Computed values

Within r2SCAN, bcc W(110) under a monolayer of hexagonal BN (114 Å² surface cell) (remark: not checked against measurements) is found to have a k∥-conserving fraction of electron reflection of 1 and a share of reflected electrons that change band of 0.04.
Within r2SCAN, CsCl-type NiAl(100) (Al-term.) + 1 Ru(ads) per cell (periodic surface cell of 131 Å²) (remark: not checked against measurements) is found to have a k∥-conserving fraction of electron reflection of 0.80 and a share of reflected electrons that change band of 0.04.